DFT results

- Si in Fd-3m, ordered alloy with Ge on 1 of 16 Si sites, charge-neutral Si15Ge cell with F-43m symmetry: r²SCAN mean lattice constant a (of the host's cell) 5.453 Å, volume change per Ge atom (from the pure host) 2.3 Å³
- AlN (aluminum nitride) in P63mc, ordered alloy with Fe on 1 of 8 Al sites, WZ structure, P3m1 Al7FeN8 cell, charge state q = 0: PBEsol mean lattice constant a (of the host's cell) 3.125 Å, mean lattice constant c (of the host's cell) 5.012 Å